Computed values

| formula | system | theory | remark | saddle-point energy relative to the isolated reactants [eV] | energy barrier with respect to the adsorbed state [eV] |
|---|---|---|---|---|---|
| methyl-terminated amorphous SiO2 with residual OH (2.8 Si-CH3 and 1.4 OH per nm²), a model of SiOCH | reaction O-H* + MoO2Cl2 → O-MoO2Cl* + HCl at a full inhibitor layer of butylphosphonic acid (bound by BuPO3H2 + OH* → PC4H10O3* + H2O; 0.7 per nm²), 1.45 nm² cell | r2SCAN+rVV10 | not checked against measurements; an unconfirmed saddle; one patch of a glass that a learned potential made; the slab may have a lower form | 0.63 | 1.55 |